DFT results

With r²SCAN, we obtain for Sc₃Au₄Zn (space group P4/mmm) a volume-normalized absorption cross section of a small nanosphere in water (400–700 nm) of 22 μm²/μm³ and a volume-normalized absorption cross section of a small nanosphere in water (700–1350 nm) of 7.6 μm²/μm³.
With r²SCAN, we obtain for VRu₂Rh (space group P4/mmm) a volume-normalized absorption cross section of a small nanosphere in water (400–700 nm) of 6.0 μm²/μm³ and a volume-normalized absorption cross section of a small nanosphere in water (700–1350 nm) of 2.5 μm²/μm³.